[r²SCAN] Y3ScO6 (Ia-3): Raman shift Δν̃ of the most intense peak = 381 cm⁻¹, area percentage of the strongest Raman peak = 38, Raman efficiency (strongest line) = 100 ×10⁻⁹ per cm per sr, total Raman scattering efficiency S = 270 ×10⁻⁹ per cm per sr, average high-frequency dielectric constant ε_∞ = 3.89
[HSE] SrAs2O6 (P-31m): optical dielectric constant = 3.15, RI = 1.78, linear birefringence = 0.147, below-gap reflectance = 0.078, electronic polarizability α_e = 11.2 Å³ per formula unit
[r²SCAN] Y3RhO6 (R-3): Y root mean square displacement (1D RMSD) at 0 K = 0.035 Å, Rh root mean square displacement (1D RMSD) at 0 K = 0.030 Å, O root mean square displacement (1D RMSD) at 0 K = 0.054 Å
[r²SCAN+SOC] monoclinic YAgSeS (No. 4): intrinsic conductivity per unit relaxation time (σ/τ) at T = 900 K = 0.00057 ×10¹⁸ per Ω m s